First-principles data

| Crystal | Symmetry | Method | Result |
|---|---|---|---|
| delta-LiV₂O₅ | Cmcm, no. 63 | HSE06+D3 | computed band gap 1.9 eV |
| AlVO4 | P3121 | r2SCAN meta-GGA | net magnetization 0.0 μ_B/atom |